DFT results

Q: What does r2SCAN+rVV10 give for Cs₂PdI₂Cl₄ in I4/mmm, no. 139?
A: The ΔEf is -1.4 eV atom⁻¹.

Q: What does r2SCAN+rVV10 give for C₃H₂N₆O₂ in P2₁2₁2₁, no. 19?
A: The average volume of carbon atoms by Bader partitioning is 7.3 Å^3, the average volume of hydrogen atoms by Bader partitioning is 5.0 Å^3, the average volume of oxygen atoms by Bader partitioning is 15.9 Å^3 and the average volume of nitrogen atoms by Bader partitioning is 12.7 Å^3.

Task: estimate the r²SCAN result for TiNiSn in Pnma.
Answer: n(Ti 3d) per atom summed over filled states 2.9, Ti 3d-band center vs. EF (occupied states) -1.78 eV, n(Ni 3d) per atom summed over filled states 8.9, Ni 3d-band center vs. EF (occupied states) -2.12 eV, n(Sn 5s) per atom summed over filled states 1.4 and Sn 5s-band center vs. EF (occupied states) -8.26 eV

Q: What does r²SCAN give for Ti₃Se in P4₂/n, no. 86?
A: The density of electronic states at εF is 0.68 per eV per atom.

Task: estimate the r²SCAN result for Rb₃MoN₃ in Cmcm, no. 63.
Answer: average volume of rubidium atoms by Bader partitioning 26.6 Å^3, average volume of molybdenum atoms by Bader partitioning 12.5 Å^3 and average volume of nitrogen atoms by Bader partitioning 20.0 Å^3

Task: estimate the r2SCAN+U+rVV10 result for Na₆Mn₃Br₁₄ in P3, no. 143.
Answer: conduction-band effective mass along c 30 m0

Task: estimate the r2SCAN+rVV10 result for La8GeSe7 in Fm-3m.
Answer: n(La 5d) per atom summed over filled states 2.1, n(La 4f) per atom summed over filled states 0.2, La 4f-band center vs. EF (occupied states) -2.28 eV, n(Ge 4s) per atom summed over filled states 1.3, Ge 4s-band center vs. EF (occupied states) -7.95 eV and n(Ge 4p) per atom summed over filled states 3.0

Task: estimate the r²SCAN result for Zr₂N₂S in P6₃/mmc, no. 194.
Answer: in-plane (ab) hole effective mass 0.57 m0 and hole effective mass along c 0.41 m0

Q: What does r²SCAN give for Sr₂Cu₆ZnAl in C2/m, no. 12?
A: The partial DOS of Sr 4d states at EF per eV and Sr atom is 0.56, the partial DOS of Cu 3d states at EF per eV and Cu atom is 0.093, the partial DOS of Zn 3d states at EF per eV and Zn atom is 0.008 and the partial DOS of Al 3p states at EF per eV and Al atom is 0.66.

Task: estimate the r2SCAN+rVV10 result for ordered Rb₀.₄K₀.₆Br in C2/m, no. 12.
Answer: DOS effective mass md* of the conduction band 0.40 m0, conduction-band effective DOS at 300 K 6.5e+18 cm^-3, energy separation to the next conduction band 1.39 eV, effective mass of holes 4.6 m0, hole DOS mass mdh 5.9 m0 and valence-band effective DOS at 300 K 3.6e+20 cm^-3

Q: What does r²SCAN give for AuCu3-type PuAl₃?
A: The average volume of plutonium atoms by Bader partitioning is 22.5 Å^3 and the average volume of aluminum atoms by Bader partitioning is 18.2 Å^3.

Q: What does HSE give for CaW(PO₄)₂ in C2/m, no. 12?
A: The theoretical E_gap is 1.9 eV.

Task: estimate the r2SCAN+rVV10 result for Na₃NpO₄(OH)₂·6H₂O in C2/c, no. 15.
Answer: ΔEf -1.5 eV atom⁻¹

Task: estimate the r2SCAN+rVV10 result for Rb₃Mg₂SnCl₉ in P3̄m1, no. 164.
Answer: n(Rb 4p) per atom summed over filled states 6.0, mean energy of the filled rubidium 4p states measured from the valence band edge -10.07 eV, n(Sn 5s) per atom summed over filled states 1.9, mean energy of the filled tin 5s states measured from the valence band edge -4.27 eV, n(Sn 5p) per atom summed over filled states 1.3 and n(Cl 3p) per atom summed over filled states 5.7

Task: estimate the r²SCAN result for RbIn₄ in I4/mmm, no. 139.
Answer: incompressibility 31 GPa

Q: What does r²SCAN give for Ni₂PtCu₂Zn₂ in C2/m, no. 12?
A: The average Bader charge of Ni is 0.03 e, the average Bader charge of Pt is -0.80 e, the average Bader charge of Cu is 0.00 e and the average Bader charge of Zn is 0.37 e.